DFT results

| Crystal | Symmetry | System | observed | Functional | Result |
|---|---|---|---|---|---|
| Pd2NiIn | Fm-3m | (110) surface, no spin | - | DFT (PBEsol) | vacuum work function 4.8 eV |
| triclinic Mn2Al2O7 | P-1, No. 2 | - | - | r2SCAN meta-GGA | maximum local magnetic moment 2.45 Bohr magnetons; saturation magnetization 0.00 T; energy by which FM order is favored over the best competing order -28 meV per magnetic atom |
| monoclinic Sn3SiO5 | C2, No. 5 | - | - | r2SCAN+rVV10 | volume per atom 16 Å3/atom |
| CdCl2-type NiCl2 | - | - | formation enthalpy = -75.5 kcal/mol (298 K) | r2SCAN+U+rVV10 | formation energy -1.0 eV/atom |
| monoclinic GeSb2Se5 | P2_1/m, No. 11 | - | - | HSE06+D3 | formation energy -0.3 eV/atom |
| cubic Ti3Mo | Fm-3m, No. 225 | - | - | r2SCAN meta-GGA | volume per atom 17 Å3/atom |
| orthorhombic Sc3InN4 | Amm2, No. 38 | - | - | r2SCAN meta-GGA | maximum local magnetic moment 0.63 Bohr magnetons; saturation magnetization 0.00 T; absolute value of the spin polarization at E_F 0.00 %; energy by which FM order is favored over the best competing order -14 meV per magnetic atom |
| rhombohedral In33As28S7 | R3, No. 146 | - | - | r2SCAN+rVV10 | bulk modulus K 49 GPa |